Calculated properties

PtSn3S2 in R32, rhombohedral; r²SCAN; volume: 22.0 Å³/atom